Calculated properties

- Li2MnCl4 (Fmmm), neutral antisite Li on the Mn sublattice (Li_Mn), 28-atom supercell, referenced to the pure elements: revPBE (remark: doubtful: it includes the strain energy of another functional's geometry) formation energy -0.32 eV
- YScN2 (Pmmn), neutral N vacancy (next to 4 Sc and 2 Y), 32-atom cell, from the pure elements: r2SCAN formation energy 3.97 eV
- Al3InP4 (P-43m), neutral P interstitial, 32-atom cell, from the pure elements: PBEsol formation energy 3.17 eV
- TaWS2Se2 (P-6m2), neutral W-site vacancy (V_W), 24-atom supercell, referenced to the pure elements: LDA (remark: doubtful: it includes the strain energy of another functional's geometry) formation energy 6.21 eV
- Al7P3As2Sb2 (R3m), neutral As-site vacancy (V_As) (site 2 of 2), 56-atom supercell, referenced to the pure elements: PBEsol (remark: doubtful) formation energy 3.45 eV
- delafossite ScCuO2 (R-3m), neutral Cu-site vacancy (V_Cu), 28-atom supercell, referenced to the pure elements: PBEsol formation energy 1.30 eV
- ZrTi2N3 (P-3m1), neutral N-site vacancy (V_N) (next to 3 Ti and 3 Zr), 24-atom supercell, referenced to the pure elements: revPBE (remark: doubtful: it includes the strain energy of another functional's geometry) formation energy 2.95 eV
- PdGa2Al2Ge (R3m), neutral antisite Ga on the Al sublattice (Ga_Al) (10-fold site), 24-atom supercell, referenced to the pure elements: PBEsol formation energy 0.20 eV